First-principles data

W4Zn3CuO16 (P2) by r2SCAN+U => Cu local moment 0.76 Bohr magnetons
Ir2LaBa3O9 (P6_3/mmc) by DFT-r2SCAN => Ir local moment 0.18 Bohr magnetons
AmNaCs2Cl6 (Fm-3m) by r2SCAN+rVV10 => Am local moment 5.71 Bohr magnetons
Am6PuO12 (R-3) by r2SCAN+U => Pu local moment -3.50 Bohr magnetons, Am local moment 5.15 Bohr magnetons
cesium sodium gadolinium chloride (Cs2NaGdCl6) (Fm-3m) by r2SCAN+rVV10 => Gd local moment 6.94 Bohr magnetons
BaTcF6 (R-3) by DFT-r2SCAN => Tc local moment 1.73 Bohr magnetons, F local moment 0.07 Bohr magnetons
ZnCoMn2 (P4mm) by DFT-r2SCAN => Co local moment 1.53 Bohr magnetons
MnMgSc2 (P4/mmm) by DFT-r2SCAN => Sc local moment -0.32 Bohr magnetons, Mg local moment -0.05 Bohr magnetons, Mn local moment 3.95 Bohr magnetons
Pt9IrRh2 (P4/mmm) by DFT-r2SCAN => Rh local moment 0.38 Bohr magnetons, Ir local moment -0.07 Bohr magnetons
TiTl2RbI6 (P1) by r2SCAN+U+rVV10 => Ti local moment 0.97 Bohr magnetons
Ga3FeMg2 (Cmcm) by DFT-r2SCAN => Mg local moment -0.04 Bohr magnetons, Fe local moment 2.44 Bohr magnetons
Ni6FeCr (P4/mmm) by DFT-r2SCAN => Cr local moment 2.66 Bohr magnetons, Fe local moment 3.18 Bohr magnetons
Al2MnV3 (P4mm) by DFT-r2SCAN => Mn local moment 3.14 Bohr magnetons
LiCaCd2F8 (Pmmm) by DFT-r2SCAN => Cd local moment 0.04 Bohr magnetons
UFe2Ge2 (I4/mmm) by DFT-r2SCAN => U local moment -2.46 Bohr magnetons, Fe local moment 2.78 Bohr magnetons
CrCoNi2 (I-4m2) by DFT-r2SCAN => Cr local moment 2.46 Bohr magnetons, Co local moment -1.61 Bohr magnetons
Rh5CoMg2B2 (P4/mbm) by DFT-r2SCAN => Co local moment 2.32 Bohr magnetons
Ti4FePt5 (P4/mmm) by DFT-r2SCAN => Fe local moment 3.02 Bohr magnetons
KNiP3O9 (R3) by r2SCAN+U => Ni local moment 1.75 Bohr magnetons
LiCe2AgO2Te2 (P-4m2) by DFT-r2SCAN => Ce local moment 0.94 Bohr magnetons
Co10CrTi4Ge5 (R-3m) by DFT-r2SCAN => Cr local moment 2.44 Bohr magnetons
In3NpCl6 (P21/c) by r2SCAN+U => Np local moment 3.70 Bohr magnetons
ZnFeZr2 (P4/mmm) by DFT-r2SCAN => Zr local moment -0.37 Bohr magnetons, Fe local moment 1.86 Bohr magnetons, Zn local moment -0.04 Bohr magnetons
Co2FeRhSe6 (R3) by DFT-r2SCAN => Fe local moment 1.48 Bohr magnetons
Fe2Ce2O3S2 (I4/mmm) by DFT-r2SCAN => Ce local moment -0.77 Bohr magnetons, Fe local moment 3.20 Bohr magnetons, S local moment 0.16 Bohr magnetons
AuCoFe2N (P4/mmm) by DFT-r2SCAN => Fe local moment 2.64 Bohr magnetons, Co local moment 1.59 Bohr magnetons, Au local moment 0.09 Bohr magnetons
YNi9Zn2 (R-3m) by DFT-r2SCAN => Y local moment -0.05 Bohr magnetons
CeNa3I4Br2 (C2) by r2SCAN+U => Ce local moment 1.02 Bohr magnetons
CoNi2Rb2S4 (Fmmm) by DFT-r2SCAN => Co local moment 1.05 Bohr magnetons
C22H22CoN4O6 (P-1) by r2SCAN+rVV10 => Co local moment 2.59 Bohr magnetons
PuLi2O4 (Pnma) by r2SCAN+U => Pu local moment 1.90 Bohr magnetons
Pt2NiCr (P4/mmm) by DFT-r2SCAN => Cr local moment 2.97 Bohr magnetons, Ni local moment 0.74 Bohr magnetons, Pt local moment 0.08 Bohr magnetons